Simulation summary

optB88-vdW//rev-vdW-DF2 run on HCOOH adsorbate on Pt(111) (remark: the same calculation in rev-vdW-DF2 missed its lab check on binding energies) finished: harmonic-oscillator adsorption free energy at 10 Pa, 200 °C = 0.55 eV, harmonic-oscillator adsorption free energy at 10 Pa, 300 °C = 0.79 eV, harmonic-oscillator adsorption free energy at 10 Pa, 400 °C = 1.03 eV